Calculated properties

At the PBEsol level, InGa4P5 (R3m) (remark: doubtful) shows a static dielectric constant of 13.

At the r2SCAN level, Ca2SiF8 (C2/m) shows a static dielectric constant of 6.

In the lab, Ba(La0.5Ta0.5)O3 (alloy) shows a static permittivity of 37 (ceramic, microwave frequency). At the PBEsol level, Ba2LaTaO6 (R-3) shows a static dielectric constant of 51.

At the PBEsol level, KAg2RhF6 (R-3) (lattice fixed to that of RbAg2RhF6) shows a static dielectric constant of 7.

According to r2SCAN+D3(BJ)-ATM, Ba4B2O6BrCl (P3m1) has a static dielectric constant of 9.

At the r2SCAN level, AlInWO6 (P312) (biaxial ε_∥ = -2%, (10-10) plane) shows a static dielectric constant of 25.

According to PBEsol, Sc3GaAlN5 (R3m) (uniaxial strain ε = -3% along [0001]) has a static dielectric constant of 12.

At the r2SCAN level, Ga4AlP3As2 (R3m) shows a static dielectric constant of 12.

According to r2SCAN, Cs2Ca2SbAs (P4mm) has a static dielectric constant of 11.

At the r2SCAN level, LuHfTaO6 (P42nm) shows a static dielectric constant of 28.

At the PBEsol level, Rb2TiF4Cl2 (C2/m) shows a static dielectric constant of 8.

At the PBEsol level, BeSe2 (Pa-3) (remark: doubtful) shows a static dielectric constant of 25.

According to r2SCAN+D3(BJ)-ATM, Ti2SiGeO8 (I-4m2) has a static dielectric constant of 31.

At the r2SCAN+D3(BJ)-ATM level, CsSrH2F (P4/mmm) shows a static dielectric constant of 14.

At the r2SCAN level, CuAgB2S2Se2 (C2) shows a static dielectric constant of 10.

According to r2SCAN+D4, NaCuC2 (P4/mmm) (+1% uniaxial strain along [100], other dimensions held) (remark: doubtful) has a static dielectric constant of 6.